Task: estimate the r2SCAN+rVV10 result for one Kr atom in vitreous La<sub>2</sub>Si<sub>2</sub>O<sub>7</sub> (at one cell's lowest site, centred 2.49 Å from the nearest atom of the undisturbed glass, closest contact Kr to O 2.70 Å, at rest) (remark: a learned potential made the glass).
Answer: harmonic wavenumber of the guest with the glass held still (highest mode) 160 cm-1, harmonic wavenumber of the guest with the glass held still (2nd highest mode) 140 cm-1 and harmonic wavenumber of the guest with the glass held still (3rd highest mode) 110 cm-1

Q: What does transition-state theory on ωB97M-V//r2SCAN+rVV10 give for the ligand transfer F* + AlCl(CH3)2 → Cl* + AlF(CH3)2, which hands Cl to a top Y atom (originally bonded to 8 F) on YF<sub>3</sub>(010) facet (1.66 nm² cell) (remark: r2SCAN+rVV10 missed its lab check on barriers; a higher saddle may lie on the way; a lower path may exist; the products lie above the transition state)?
A: The log10 of the rate constant of crossing the barrier in s⁻¹ (from the adsorbed state, 150 °C) is 9.2, the log10 of the rate constant of crossing the barrier in s⁻¹ (from the adsorbed state, 250 °C) is 9.8 and the log10 of the rate constant of crossing the barrier in s⁻¹ (from the adsorbed state, 350 °C) is 10.3.

Task: estimate the optB88-vdW//rev-vdW-DF2 result for the reaction Al(CH3)3* → Al(CH3)2* + CH3* on Al/Ni-terminated NiAl(110) precovered with 3.0 (EtCp) per nm² (1.64 nm² cell) (remark: the same calculation in rev-vdW-DF2 missed its lab check on clean surfaces' barriers; the saddle has no imaginary mode on a rigid slab; the layer rearranges into a higher form than its reference, and a lower one may exist; any barrier to entering the layer is left out; the top lies below the separated reactants or products).
Answer: energy of the transition state relative to the gas-phase reactant -0.23 eV

Task: estimate the r²SCAN result for a nearest-neighbor V<sub>As</sub>–S<sub>As</sub> pair in CuAu-type In<sub>0.5</sub>Ga<sub>0.5</sub>As (In and Ga in alternate (001) planes (the real alloy is mostly random), charge 0, C1 symmetry).
Answer: mean distance from S to 2 Ga neighbours (for the defect's S, 64-site cell, one k-point) 2.426 Å and net spin moment 0 μB